{"compound": "Sr3MoCrO7", "space_group": "I4mm", "method": "PBE+U", "V/N [Å³/atom]": 13.7}
{"compound": "TaP", "space_group": "I4_1md", "method": "GGA-PBE", "V/N [Å³/atom]": 15.9}
{"compound": "Mn6IrPd", "space_group": "P-6m2", "system": "+1.6% axial strain in the [0001] direction", "method": "LDA (VWN)", "N(E) within ~0.2 eV of E_F [states/eV per atom]": 0.798}
{"compound": "anatase-type ZrO2", "space_group": "I4_1/amd", "system": "-2.25% strain along [001], no Poisson relaxation", "method": "GGA-PBEsol", "static dielectric constant κ": 15.2, "experiment": "unstrained ZrO2 (phase not stated): static permittivity 25 (approximate value)"}
{"compound": "MnCoOS", "space_group": "Cm", "system": "+2% axial strain in the [010] direction", "method": "PBE+D2", "magnetization M [μB/atom]": 0.00}
{"compound": "Hf2ZrSnO8", "space_group": "P1", "system": "+0.8% axial strain in the [001] direction", "method": "vdW-DF-C09", "E_strained − E_unstrained [meV per atom]": 0.569, "uniaxial normal stress (compression negative) [GPa]": 1.786}
{"compound": "Rb4PCl", "space_group": "P-6m2", "method": "GGA-PBEsol", "unit-cell parameter a [Å]": 5.685, "c [Å]": 7.489, "volumetric mass density [g/cm3]": 3.235, "average distance from each atom to its closest neighbor [Å]": 3.334, "shortest P–neighbor distance in the first coordination shell [Å]": 3.282, "longest P–X distance (X = first-shell neighbor) [Å]": 3.744}
{"compound": "ordered Ge0.25Si0.75O2", "space_group": "P3", "method": "PET-OMAD-S (machine-learned potential)", "V/N [Å³/atom]": 16.3}
{"compound": "Fe2Co2N", "space_group": "P4/mmm", "system": "at 7.5 GPa", "method": "GGA-PBE", "calculated band-gap energy [eV]": 0.00}
{"compound": "Ba3HfTi2O9", "space_group": "P4/mmm", "system": "+4.5% shear strain between [100] and [001]", "method": "HSE", "calculated E_g^dir [eV]": 3.118}
{"compound": "CdIn2Te4", "space_group": "Fmm2", "method": "GGA-PBE", "energy relative to the I-4 ordering [meV per atom]": 3.275}
{"compound": "CaZn2O3", "space_group": "R3", "system": "at 5 GPa", "method": "GGA-PBEsol", "CBM effective mass [mₑ]": 0.24}
{"compound": "MgSnO3", "space_group": "Pm-3m", "method": "GW (G0W0@PBE)", "calculated band-gap energy [eV]": 2.01, "experiment": "MgSnO3 (phase not stated): optical gap 3.38 eV (film, direct allowed, spray-deposited from 1:1 Mg:Sn solution, annealed at 500 C, Tauc plot)"}
{"compound": "HfTaNbC3", "space_group": "P3m1", "method": "GGA-PBEsol", "calculated band-gap energy [eV]": 0.00}
{"compound": "ordered W0.5Mo0.5S2", "space_group": "P-6m2", "system": "+1% axial strain in the [11-20] direction", "method": "PBE+D3(BJ)", "remark": "doubtful", "CBM effective mass [mₑ]": 0.57}
{"compound": "AlBNP", "space_group": "P-6m2", "method": "optB86b-vdW", "calculated E_g^dir [eV]": 0.834}
{"compound": "K2ZrMoSe6", "space_group": "P4/mmm", "system": "at 6 GPa", "method": "PET-OMAD-S (machine-learned potential)", "V/N [Å³/atom]": 24.3}
{"compound": "GaAl2Sb2As", "space_group": "P3m1", "method": "GGA-PBEsol", "isotropic shear modulus μ (Hill approximation) [GPa]": 29.31, "E_Hill [GPa]": 74.93, "single-crystal elastic constant C11 [GPa]": 97.42, "single-crystal elastic constant C12 [GPa]": 37.93, "single-crystal elastic constant C13 [GPa]": 30.75, "single-crystal elastic constant C33 [GPa]": 112.9}
{"compound": "GeSi3C3Sn", "space_group": "P3m1", "system": "+1.6% uniaxial strain along [11-20], other dimensions held", "method": "GFN1-xTB (tight binding)", "N(E) within ~0.2 eV of E_F [states/eV per atom]": 0.047, "E_strained − E_unstrained [meV per atom]": 2.593, "uniaxial normal stress (compression negative) [GPa]": 3.694}
{"compound": "Ca3Pt3CdPb", "space_group": "R-3m", "method": "r²SCAN", "remark": "doubtful: it relaxed to a cell whose proportions differ from the given one's by over 8%", "N(E) within ~0.2 eV of E_F [states/eV per atom]": 0.477, "single-crystal elastic constant C11 [GPa]": 60.72, "single-crystal elastic constant C12 [GPa]": 36.33, "single-crystal elastic constant C13 [GPa]": 59.36, "single-crystal elastic constant C33 [GPa]": 82.53, "single-crystal elastic constant C44 [GPa]": 32.21}
{"compound": "NbMo3", "space_group": "Cmmm", "system": "+2% uniaxial strain along [010], other dimensions held", "method": "PET-OMat-S (machine-learned potential)", "E_strained − E_unstrained [meV per atom]": 6.713, "uniaxial normal stress (compression negative) [GPa]": 6.420}
{"compound": "LaCoPtSi2", "space_group": "I-4m2", "method": "PET-OMat-S (machine-learned potential)", "E_form [eV/atom]": -0.88}
{"compound": "Pb2Cd2SnTe5", "space_group": "R3m", "method": "r²SCAN", "unit-cell parameter a [Å]": 4.469, "c [Å]": 54.70, "volumetric mass density [g/cm3]": 7.351, "average distance from each atom to its closest neighbor [Å]": 3.141, "shortest Pb–neighbor distance in the first coordination shell [Å]": 3.232, "longest Pb–X distance (X = first-shell neighbor) [Å]": 3.244}
{"compound": "AlCu", "space_group": "P6_3/mmc", "method": "GGA-PBE", "lowest zone-centre optic mode frequency (negative when imaginary) [cm-1]": 146.5}
{"compound": "WHfS4", "space_group": "R3m", "method": "PBE+D3(BJ)", "volumetric mass density [g/cm3]": 7.127, "average distance from each atom to its closest neighbor [Å]": 2.475, "unit-cell parameter a [Å]": 3.321, "c [Å]": 35.89, "mean Hf-site bond distance (CN = 6) [Å]": 2.506}
{"compound": "Si5C3Ge2", "space_group": "R3m", "system": "+1% biaxial strain in the (0001) plane", "method": "GGA-PBEsol", "unit-cell parameter a [Å]": 3.274, "c [Å]": 44.16, "volumetric mass density [g/cm3]": 3.909, "average distance from each atom to its closest neighbor [Å]": 1.992, "shortest Ge–neighbor distance in the first coordination shell [Å]": 2.294, "longest Ge–X distance (X = first-shell neighbor) [Å]": 2.397}
{"compound": "Hf2TiGeO8", "space_group": "Cm", "system": "+1% equibiaxial strain in (001)", "method": "SevenNet-0 (machine-learned potential)", "V/N [Å³/atom]": 13.5}
{"compound": "ScIrSi3", "space_group": "I4mm", "method": "SCAN", "remark": "doubtful: it includes the strain energy of another functional's geometry", "E_form [eV/atom]": -0.69}
{"compound": "MgZnGe2O6", "space_group": "R3", "system": "-2.4% axial strain in the [11-20] direction", "method": "mBJ", "calculated band-gap energy [eV]": 4.97}
{"compound": "Al3Sn", "space_group": "Pm-3n", "system": "fixed Zr3Sn cell", "method": "GGA-PBEsol", "remark": "doubtful", "N(E) within ~0.2 eV of E_F [states/eV per atom]": 0.611}
{"compound": "cubic Ag2O", "system": "-1.6% equibiaxial strain in (001)", "method": "PET-OMAD-S+D3(BJ) (machine-learned potential)", "E_strained − E_unstrained [meV per atom]": -0.823, "avg. in-plane stress (+ = tension) [GPa]": 0.509}
{"compound": "delafossite PdCoO2", "system": "-1.5% axial strain in the [11-20] direction", "method": "PW91", "remark": "doubtful", "N(E) within ~0.2 eV of E_F [states/eV per atom]": 0.184}